Within DFT (r2SCAN), an O atom (bonded to 3 In and 1 Zn; 3.90 Å from the defect) at interstitial H (charge +1; as a hydroxyl; nearest metals Zn at 2.4 Å, Zn at 2.4 Å, Zn at 2.5 Å, Zn at 2.6 Å and In at 2.8 Å) in amorphous InZnO_x (In/Zn = 1/2) (remark: such values missed their lab check; a learned potential made the glass) is found to have a C_Q (e²qQ/h) of ¹⁷O of -1.85 MHz and an electric-field-gradient (EFG) asymmetry η of 0.44.

Within DD-r2SCAN, Cd_Ge in tetragonal GeO₂ (most favourable atomic arrangement for each defect charge) (remark: not checked against measurements) is found to have a (0/-1) CTL above the VBM of 1.33 eV, a pressure derivative of the (0/-1) level position above the valence-band maximum of 22 meV/GPa and a pressure coefficient of the (0/-1) transition level relative to the conduction band, as depth below the CBM of 30 meV/GPa.

Within rev-vdW-DF2 with HSE06 band edges, Sr_Be in wurtzite BeO (space group P6₃mc) (Δμ_i = 0 for all elements, relative to the elemental phases) (remark: not converged with the cell's size; not checked against measurements) is found to have a defect formation enthalpy with the Fermi energy at midgap of 5.66 eV and a stable charge state q at midgap E_F of 0.00 e.

The metal atom (of those within 4 Å) whose 1s level changes most at interstitial H (charge +1) in non-crystalline In–Ga–Zn oxide with [In]:[Ga]:[Zn] = 2:1:3 was studied in HSE06 on r2SCAN geometries (remark: such values missed their lab check, which had only other elements; a learned potential made the glass; some sites include a lasting rearrangement of the glass), where its ¹¹⁵In NMR quadrupolar coupling magnitude abs(C_Q), averaged over 12 In sites equals 216 MHz, its magnitude of the ¹¹⁵In NQCC C_Q, lowest of 12 In-occupied sites equals 37 MHz, its max abs(C_Q) for ¹¹⁵In over 12 sites where that atom is In equals 307 MHz, its ¹¹⁵In NQCC (C_Q) magnitude scatter (1σ, N = 12 In sites) equals 80 MHz, its site-averaged magnitude of C_Q for ¹¹⁵In coordinated to 5 O (6 sites) equals 231 MHz and its site-averaged magnitude of C_Q for ¹¹⁵In coordinated to 6 O (5 sites) equals 207 MHz.

Within r2SCAN+rVV10, the band of the O-H stretch of hydrogen-bonded OH bonded to two Zn (one mode per cell) at the reacting site after the step O-H* + Si(OEt)4 → O-Si(OEt)3* + EtOH on amorphous InGaZnO₄ surface model (OH coverage = 6.9 nm⁻²) (lateral cell size 1.2 nm²) (remark: such values missed their lab check in r2SCAN+rVV10; one small patch, and a learned potential made the glass; the product may have lower forms) is found to have a harm. freq. of 3567 1/cm and an ω_harm (D in place of H) of 2598 1/cm.

the reaction Ti(N(CH3)2)2Cl2* → Ti(N(CH3)2)Cl2* + N(CH3)2* on Si-terminated C54-TiSi2(111) precovered with 13.9 H per nm² (simulation cell of 1.36 nm² in the surface plane) was studied in harmonic transition-state theory on rev-vdW-DF2 (remark: this method missed its lab check on clean surfaces' barriers; the surface itself rearranges; the layer rearranges into a higher form than its reference, and a lower one may exist; may include a further rebuilding of the surface; getting through the layer probably has a higher barrier; may be too fast, as any rise to the separated fragments isn't counted), where its log10 k_fwd (s⁻¹) at 200 °C equals 5.3, its log10 k_fwd (s⁻¹) at 300 °C equals 5.9, its log10 k_fwd (s⁻¹) at 400 °C equals 6.3 and its log10 of the reactive sticking probability at 300 °C, assuming no blocking by the layer equals -6.7.

H₂O on Hf/N-terminated HfN(100) was studied in optB88-vdW//rev-vdW-DF2 (remark: the same calculation in rev-vdW-DF2 missed its lab check), where its E_ads (negative if bound) equals -0.82 eV.

Within LDA on r2SCAN+rVV10 geometries, a shorted capacitor of tetragonal (P4mm) PbZr0.5Ti0.5O3 (001) between Ru(0001) electrodes (11 cation planes thick, ending in PbO, ordered alloy, hcp Ru strained to fit the film, single domain) (remark: the same calculation in r2SCAN+rVV10 missed its lab check; an interface reacted; includes any change in the interface's bonding) is found to have a switching-induced shift of the electron injection barrier (P away from minus toward the electrode) of -0.56 eV.

a C vacancy near the interface of nitrided SiO2 on the polar faces of 4H-SiC (5.8 Å into the 4H-SiC from interface 2, the C face, (000-1), of 4H-SiC against nitrided SiO2, at a site bonded to 4 Si) was studied in HISS (remark: one site in one model; a metastable level in HSE06; the same calculation in HSE06 missed its lab check), where its trap energy E_T − E_V for the 0/-1 transition, with E_V of 4H-SiC equals 3.27 eV and its trap energy E_T − E_V for the -1/-2 transition, with E_V of 4H-SiC equals 3.15 eV.

the aqueous cleavage of the Si-O bond of Si(OSiH3)F2-OSiH3 (a cluster model of SiO2) by H3PO4 (6 further explicit waters, etchant at 1 mol/L, associative path) was studied in PBE0-D3(BJ)/SMD//B3LYP-D4 (remark: this method missed its lab check; the change with temperature is unreliable), where its log10 of the per-bond transition state theory rate in s⁻¹ at 80 °C in 1 M etchant equals 0.7 and its log10 of the per-bond transition state theory rate in s⁻¹ at 160 °C in 1 M etchant equals 0.8.

A PKA on the Si sublattice of Si₂N₂O (sinoite structure, axes c < b < a, bonded to 3 N and 1 O, 200-atom cell at 0 K) was studied in r2SCAN molecular dynamics (remark: this method missed its lab check in oxides), where its ⟨E_d⟩ for any residual damage over 6 randomly chosen directions equals 46.5 eV, its E_d,min for any persistent damage (lowest of 12 recoil directions) equals 21.6 eV, its average E_d for Frenkel-pair formation, not necessarily of the PKA, over 6 random directions equals 53.0 eV and its minimum threshold displacement energy, TDE, to create a Frenkel pair (struck atom or another) over 12 recoil directions equals 21.6 eV.

The reaction 1/2 N2(g) → N(surface) on originally adsorbate-free Si(100) with buckled dimer rows in p(2×2) order, with 13.5 N nm⁻² added by adsorption (lateral cell area of 1.18 nm²) was studied in rev-vdW-DF2//r2SCAN+rVV10 (remark: r2SCAN+rVV10 missed its lab check on metals; a rebuilt layer, which a real surface needn't reach), where its avg. reaction energy, zero to current coverage equals -1.52 eV and its mean ΔE_rxn from 10.2 nm⁻² up to this coverage equals -1.94 eV.

the MoCl₄(NiPr₂) + Cl⁻ channel of DEA to gaseous MoCl₅(NiPr₂) was studied in PBE0-D3(BJ)//ωB97X-D3(BJ) (remark: not checked against measurements), where its reaction threshold energy from thermochemistry at 0 K equals -2.49 eV.

Within RPBE//r2SCAN+rVV10, the etch step (*N)2SiF2 + HF(g) + H2O(g) → (*N)SiF3 + *NH + H2O(g) (HF breaking the Si-N back bond, with H2O as the proton's relay; once the site has reacted with 1 HF; the site also has a dative bond to *NH2) on β-Si3N4(0001) with 6.0 NH2 and 6.0 NH per nm² (1.50 nm² cell) (remark: not checked against measurements) is found to have an energy of the separated products relative to the separated reactants of 0.36 eV and a reaction energy from the separated reactants to the adsorbed products, before desorption of 0.23 eV.

Within DFT (r2SCAN), an O atom (bonded to 1 In and 3 Ga; to 1 In and 2 Ga without the defect; 3.66 Å from the defect) at an O vacancy holding one H (charge +1; as H on metal; the missing O was bonded to 4 Ga; nearest metals Ga at 1.9 Å, Ga at 2.2 Å, Ga at 2.3 Å, Ga at 2.5 Å and Ga at 3.3 Å) in amorphous InGaO_x (In/Ga = 1/5) (remark: such values missed their lab check; a learned potential made the glass; the sign means little, as η is near 1) is found to have a C_Q (e²qQ/h) of ¹⁷O of -1.58 MHz and an electric-field-gradient (EFG) asymmetry η of 0.99.

Within r2SCAN+rVV10, the reaction OH* + MeOH → OMe* + H2O (surface group's replacement) on hydroxylated rutile SnO₂(110) with 4.7 terminal OH and 4.7 bridging OH per nm² (1.29 nm² slab cell) (remark: sensitive to the slab's thickness) is found to have a zero-point correction to E_ads before reaction of 0.08 eV and a zero-point energy correction to the reaction energy from the separated reactants to the separated products of -0.05 eV.

InP (F-43m) with F on 3.12% of the P sites (6.1×10²⁰ cm⁻³) (periodic array of neutral dopants, at the undoped r2SCAN+rVV10 lattice, site symmetry mm2) was studied in DFT (r2SCAN) (remark: not checked against measurements; another form is close in energy, and other methods may prefer it), where its average distance from F to its nearest neighbors equals 2.649 angstrom, its minimum nearest-neighbor bond length d_min of F equals 2.201 angstrom, its maximum nearest-neighbor (NN) distance d_max of F equals 3.097 angstrom, its F off-center displacement equals 1.21 angstrom, its mean undoped-host bond length at the substitution site equals 2.549 angstrom and its average linear lattice strain if the cell were allowed to relax equals -0.237 %.

Sc_Mg–Ga_Mg in rock-salt MgO (charge +1, spin 1/2, about C2v symmetry, nucleus: Sc with 6 O at 2.09 to 2.12 Å, part of the defect, 3.07 Å from the atom with the most spin) was studied in PBEsol on HSE06 geometries (remark: this charge is never the stable one), where its atomic spin population (Voronoi partitioning) equals 0.002 electrons.

interstitial In near the a-Al₂O₃/a-InGaZn₄O₇ interface (on the a-InGaZn₄O₇ side, 0.7 Å from interface 2, bonds to O: 5 at charge +3, 5 at charge +1) was studied in TASK (remark: one site in one model; a metastable level in HSE06; the glass itself may hold the carrier; includes a wider rearrangement of the stack; the defect moves or rebonds away from this site; the same calculation in HSE06 missed its lab check), where its +2/+1 CTL referenced to the VBM of amorphous InGaZn₄O₇ equals 1.98 eV.

NbAl₃ (space group I4/mmm) (D0₂₂, uniaxial tension along [001], other stresses relaxed) was studied in DFT (r2SCAN) (remark: past the first instability in r2SCAN), where its ε_trans along [100] at ε_axial = +17.5% equals -1.2 %, its ε_trans along [100] at ε_axial = +20% equals -1.3 %, its ε_trans along [100] at ε_axial = +22.5% equals -1.5 %, its ε_trans along [100] at ε_axial = +25% equals -1.6 %, its ε_trans along [100] at ε_axial = +27.5% equals -1.7 % and its ε_trans along [100] at ε_axial = +30% equals -1.8 %.

Within DFT (r2SCAN), Si_La–Si_La in hexagonal La₂O₃ (space group P3̄m1) (charge 0, C1 but nearly Cs symmetry, local vibrational mode: the 6th highest of 6, mainly a stretch of O-Si) is found to have a squared amplitude of the normalised mass-weighted eigenvector on one O atom at a distance of 1.72 Å from the defect Si of 0.57, a fractional contribution to the mode's kinetic energy from the defect silicon atom whose nearest oxygen neighbour is further away of 0.36, a squared amplitude of the normalised mass-weighted eigenvector on one O atom at a distance of 1.81 Å from the defect Si of 0.02 and an angle between the c axis and the displacement of the defect Si atom farther from its nearest O of 52 °.

Al- and P-codoped o-HfO₂ (Pca2₁), Al at 3.12% and P at 3.12% of the cation sublattice (σ = 0, Hf₃₀AlPO₆₄ SQS (one configuration), monodomain, direction 1 = longest axis, direction 3 = +P defined from the fluorite structure) was studied in DFT (r2SCAN) (remark: not checked against measurements; a more distorted form of the stress-free polar phase is lower), where its second-order elastic constant C11 equals 299 GPa, its second-order elastic constant C22 equals 369 GPa, its second-order elastic constant C33 equals 378 GPa, its second-order elastic constant C23 equals 128 GPa, its second-order elastic constant C13 equals 91 GPa and its second-order elastic constant C12 equals 113 GPa.

One impact of a neutral 50 eV Ar atom on α-quartz SiO2(0001) with 9.7 geminal silanols per nm², after adding 5.6 HF per nm² (incident along the normal, aimed at a point 0.1 Å from the highest Si atom, on a line that passes 0.63 Å from O 3.1 Å above the top and 0.63 Å from H 2.6 Å above the top, slab at 0 K) was studied in r2SCAN molecular dynamics (remark: not checked against measurements; a longer run might end differently; one trajectory, not a mean), where its broken-bond count in the slab among the atoms that remain, after relaxation equals 1 and its count of newly formed bonds among the remaining slab atoms after relaxation equals 1.

Within r2SCAN+rVV10//rev-vdW-DF2, the reaction Ni(tmeda)Cl2* → NiCl2* + tmeda* on Al-terminated NiAl(100) (tmeda: tetramethylethylenediamine) (remark: this method puts whole depositions too far uphill; may be bound too weakly, as this method favours another spin) is found to have a reaction energy with each species adsorbed separately of 0.08 eV.

Within r2SCAN+rVV10, Zn/Ta co-substituted anatase TiO₂ with 4 Zn and 8 Ta on the Ti sublattice per 12 f.u. (stress-free, lowest-energy arrangement identified) (remark: this method missed its lab check; these methods wrongly put other TiO2 phases below rutile) is found to have a total-energy difference (this phase minus rutile) of 137.0 meV per formula unit.

Si3Ge (P-4m2) with Mn on 6.25% of the Ge sites (7.5×10²⁰ cm⁻³) (ordered alloy, periodic array of neutral dopants, at the undoped r2SCAN lattice, no spin-orbit coupling) was studied in DFT (r2SCAN) (remark: not checked against measurements), where its mag. moment/dopant equals 3 μ_B, its on-site magnetic moment of manganese equals 3.47 μ_B and its magnetic moment on the ligands of Mn equals -0.30 μ_B.

An O atom (bonded to 3 Ga; 3.27 Å from the defect) at interstitial H (charge +1; as a hydroxyl; nearest metals Ga at 2.3 Å, Ga at 2.4 Å, Ga at 2.7 Å, Ga at 2.9 Å and Ga at 3.0 Å) in amorphous GaZnO_x (Ga/Zn = 5/1) was studied in LAK on r2SCAN geometries (remark: such values missed their lab check; a learned potential made the glass), where its C_Q (e²qQ/h) of ¹⁷O equals 5.48 MHz.

The recoil ejection of Hf from the surface of reconstructed clean monoclinic HfO₂(001) in which each replaced O then gave way to 2 F, at 0.9 per nm² (kick along the outward normal to Hf, 5 Hf-O and 1 Hf-F bonds to the surface, 1.20 Å below the highest atom, 1.06 nm² cell at 0 K) was studied in DFT (r2SCAN) (remark: not checked against measurements), where its energy cost of removing a neutral hafnium atom with all atomic positions fixed equals 24.80 eV.

Within r2SCAN+rVV10, the reaction ZrBr2* + F* + HBr(g) → ZrBr3* + HF(g) at the added Zr atom (originally bonded to 6 F) on β-ZrF4(100) with one added ZrF4 unit (1.54 nm² cell) (remark: not checked against measurements; a state may be metastable) is found to have a reaction energy of the ligand's uptake of 0.30 eV.

Within transition-state theory on HSE06-D3(BJ)//r2SCAN+rVV10, the etch step *Ga + *AsH + HF(g) + H2O(g) → *Ga-F + *AsH-H + H2O(g) (HF splitting its H-F bond over Ga and AsH, with H2O as the proton's relay) on As-dimer-terminated GaAs(100)-(2×2) with one H per dimer (lateral cell area of 1.28 nm²) (remark: not checked against measurements) is found to have a log10(k/s⁻¹) from the adsorbed state at 25 °C of -7.2, a log10(k/s⁻¹) from the adsorbed state at 250 °C of 0.7 and a log10(k/s⁻¹) from the adsorbed state at 600 °C of 4.9.

Within harmonic transition-state theory on optB88-vdW//rev-vdW-DF2, the reaction Rh(CH2CHCHCH2)(Cp)* → Rh(CH2CHCHCH2)* + (Cp)* on Rh(111) precovered with 1.9 (Cp) per nm² (1.57 nm² cell) (remark: the same calculation in rev-vdW-DF2 missed its lab check on clean surfaces' barriers; no saddle, as the path falls straight to the products; may be too fast, as any rise to the separated fragments isn't counted) is found to have a log10 of the reactive sticking probability at 300 °C, assuming no blocking by the layer of 0.0.

Within G0W0@ωB97X-D3(BJ)//ωB97X-D3(BJ), gaseous Pt(OH)(hfac) (name: (hexafluoroacetylacetonato)(hydroxo)platinum) (remark: not checked against measurements) is found to have a binding energy of occupied level 1, counted from the highest, with levels of like energy grouped of 9.3 eV, a binding energy of occupied level 2, counted from the highest, with levels of like energy grouped of 9.7 eV, a binding energy of occupied level 3, counted from the highest, with levels of like energy grouped of 10.0 eV, a binding energy of occupied level 4, counted from the highest, with levels of like energy grouped of 10.2 eV, a binding energy of occupied level 5, counted from the highest, with levels of like energy grouped of 11.1 eV and a binding energy of occupied level 6, counted from the highest, with levels of like energy grouped of 11.7 eV.